N12 gives Zn2SnAs3 (space group Cm) (Imm2 order) (remark: doubtful: it includes the strain energy of another functional's geometry) an energy per atom referenced to the Cc atomic arrangement of 0.704 meV per atom.

PBEsol gives Mg₃S₂Se (space group Imm2, No. 44) an energy per atom referenced to the Cc atomic arrangement of 0.238 meV per atom.

r2SCAN gives MgHg2S3 (space group Cm) (Imm2 order) an energy per atom referenced to the Cc atomic arrangement of -0.034 meV per atom.

TM gives MgCd2Te3 (space group Cm) (Imm2 order) (remark: doubtful: it includes the strain energy of another functional's geometry) an energy per atom referenced to the Cc atomic arrangement of -0.041 meV per atom.

r2SCAN gives HgZnSeTe (space group C2, No. 5) (P1 ordering, 67% unlike pairs) an energy per atom referenced to the Cc atomic arrangement of 8.529 meV per atom.

PBEsol predicts that AlGaSSe₂ (space group Cm, No. 8) (Cm ordering, 71% unlike pairs) has an energy per atom referenced to the Cc atomic arrangement of 0.121 meV per atom.